Calculated properties

bare Ir(111), Cl atom (bonded to 3 Ir of the surface) of the adsorbed product of the step MoCl4* → MoCl3* + Cl* (earlier: MoCl5 dissociates at its bond to Cl), coverage 0.98 per nm²; r²SCAN on r²SCAN+rVV10 geometries (remark: the product may have lower forms); initial-state Bader charge of Cl (no core hole) -0.35 e; Cl Bader charge (core-hole state, incl. hole charge) 0.02 e; Bader electron gain ΔN of the adsorbate in response to core ionization (overestimates the transferred charge) 0.70
Ti2CN (I41/amd), Cl trapped at a vacancy of Ti, Cl next to 5 Ti and 4 C and 5 N, host C displaced off the lattice sites; DFT (r2SCAN); q_Bader(Cl) -0.79 e; Cl Bader volume 16.3 Å^3
bare anatase TiO2(101), Cl atom (in ClF2; bonded to 2 F, and to O of the surface) of reacted ClF3 (split into ClF2 (on O) and F (on Ti)), coverage 0.86 per nm²; r²SCAN on r²SCAN+rVV10 geometries (remark: other products may be lower; less sure, as electrons probably drifted into a level that the hole pulls down); Cl Bader charge (core-hole state, incl. hole charge) 1.19 e; Bader electron gain ΔN of the adsorbate in response to core ionization (overestimates the transferred charge) 0.59
clean (111) surface of copper, Cl atom (bonded to C, and to Cu of the surface; one of 2 alike) of intact adsorbed CCl4, adsorption density 1.14 nm⁻²; r²SCAN on r²SCAN+rVV10 geometries (remark: at best metastable, as a reacted form is lower); initial-state Bader charge of Cl (no core hole) -0.16 e; Cl Bader charge (core-hole state, incl. hole charge) 0.13 e; Bader electron gain ΔN of the adsorbate in response to core ionization (overestimates the transferred charge) 0.87
clean Si0.5Ge0.5(100)-p(2×2) with buckled dimers, Cl atom (in Cl3Ti; bonded to Ti, and to Si of the surface; one of 2 alike) of reacted TiCl4 (split into Cl3Ti (on Ge and Si) and Cl (on Si)), adsorption density 0.82 nm⁻²; r²SCAN on r²SCAN+rVV10 geometries (remark: one random arrangement of the alloy; other products may be lower); initial-state Bader charge of Cl (no core hole) -0.72 e; Cl Bader charge (core-hole state, incl. hole charge) -0.06 e; Bader electron gain ΔN of the adsorbate in response to core ionization (overestimates the transferred charge) 0.29; CLS_max − CLS_min for Cl 2p3/2 over like atoms (initial state) 0.07 eV
F-terminated monoclinic HfO2(001) (7.6 bridging F/nm²), Cl atom (bonded to Ti; Cl-Ti 2.17 Å) of intact adsorbed TiCl4, adsorption density 0.95 nm⁻²; r²SCAN on r²SCAN+rVV10 geometries (remark: one of several forms of this termination; the surface is metastable, as it has a lower form); initial-state Bader charge of Cl (no core hole) -0.45 e; Cl Bader charge (core-hole state, incl. hole charge) 0.14 e; Bader electron gain ΔN of the adsorbate in response to core ionization (overestimates the transferred charge) 0.21
clean (110) surface of molybdenum, Cl atom (bonded to 3 Mo of the surface; one of 4 alike) of reacted GeCl4 (split into Ge (on Mo) and 4 × Cl (on Mo)), adsorption density 0.89 nm⁻²; r²SCAN on r²SCAN+rVV10 geometries (remark: other products may be lower); initial-state Bader charge of Cl (no core hole) -0.64 e; Cl Bader charge (core-hole state, incl. hole charge) -0.11 e; Bader electron gain ΔN of the adsorbate in response to core ionization (overestimates the transferred charge) 0.53; CLS_max − CLS_min for Cl 2p3/2 over like atoms (initial state) 0.16 eV
bare (10-10) face of beta-Si3N4, Cl atom (in AlCl; bonded to Al) of reacted AlCl3 (split into AlCl (on N) and 2 × Cl (on Si)), adsorption density 0.76 nm⁻²; r²SCAN on r²SCAN+rVV10 geometries (remark: other products may be lower); initial-state Bader charge of Cl (no core hole) -0.79 e; Cl Bader charge (core-hole state, incl. hole charge) 0.04 e; Bader electron gain ΔN of the adsorbate in response to core ionization (overestimates the transferred charge) 0.18
hydroxylated hexagonal La2O3(0001), with 10.0 OH per nm², Cl atom (bonded to 3 La of the surface; accepting an H bond from O) of reacted SiHCl3 (split into Cl2HSi (on O) and Cl (on La)), coverage 0.83 per nm²; r²SCAN on r²SCAN+rVV10 geometries (remark: one of several forms of this termination; the surface is metastable, as it has a lower form; other products may be lower; a little less sure, as it converged slowly); Cl Bader charge (core-hole state, incl. hole charge) -0.01 e; Bader electron gain ΔN of the adsorbate in response to core ionization (overestimates the transferred charge) 0.18
bare silicon (111) in the adatom and rest-atom (2×2) reconstruction, Cl atom (bonded to Hf; Cl-Hf 2.30 Å) of intact adsorbed HfCl4, adsorption density 0.65 nm⁻²; r²SCAN on r²SCAN+rVV10 geometries (remark: the real surface's full reconstruction is left out; partly dissociated, with a bond stretched by over 18%; at best metastable, as a reacted form is lower); initial-state Bader charge of Cl (no core hole) -0.57 e; Cl Bader charge (core-hole state, incl. hole charge) 0.10 e; Bader electron gain ΔN of the adsorbate in response to core ionization (overestimates the transferred charge) 0.32
clean (111) surface of platinum, Cl atom (in Cl3MoO; bonded to Mo, and to Pt of the surface; one of 2 alike) of the adsorbed product of the step MoOCl4 → MoOCl3* + Cl*, adsorption density 0.94 nm⁻²; r²SCAN on r²SCAN+rVV10 geometries (remark: the program warned about the relaxation's electronic state; the product may have lower forms); initial-state Bader charge of Cl (no core hole) -0.42 e; Cl Bader charge (core-hole state, incl. hole charge) 0.03 e; Bader electron gain ΔN of the adsorbate in response to core ionization (overestimates the transferred charge) 0.66